Computed values

1. Al6AsP2Sb3 (Cm), +1.6% uniaxial strain along [001]: HSE06@PBE calculated smallest direct gap 0.915 eV
2. PbP, sheet: HSE06@PBE calculated smallest direct gap 1.042 eV